First-principles data

We ran r2SCAN ΔSCF on r2SCAN+rVV10 geometries on a surface Hf atom (bonded to 4 O and 2 F, and to F of the adsorbate; 3.3 Å below the adsorbate-free surface's top heavy atom) beside intact adsorbed MoF6 on a-HfO2 with F coverage of 6.7 nm⁻² (surface coverage 0.84 nm⁻²) (remark: its lab check passed, but had no case like this; one small patch, and a learned potential made the glass; the surface is metastable, as it has a lower form; a bond of the surface opens; less sure for a transition metal in a compound) and found that its ΔBE(Hf 4f7/2) vs. the substrate peak is 0.81 eV, its Hf 4f7/2 CLS in the initial-state approximation, relative to the substrate peak is 0.59 eV and its Hf 4f7/2 final-state shift vs. the substrate line is 0.22 eV.